DFT results

crystal & case & theory & remark & stable charge state at the VBM of GaAs [e] & stable charge state at the CBM of GaAs [e] \\
\hline
Ga dangling bond (backed by two As and one O) with Ge in place of the Ga near the interface of Al2O3 on Ga-terminated GaAs(001) & 0.7 Å into the GaAs from interface 1, the upper cation-terminated (001) face of GaAs against Al2O3 & HSE06 & one site in one model; shallow levels aren't counted & 1 & 0.00 \\
H_i near the HfO2/GaAs(110) interface & 0.0 Å into the GaAs from interface 2, the lower (110) face of GaAs against HfO2, bonded to 1 H at charge +1, bonded to 1 Hf at charge -1 & r2SCAN & one site in one model; shallow levels aren't counted; the defect moves or rebonds away from this site & 1 & -1 \\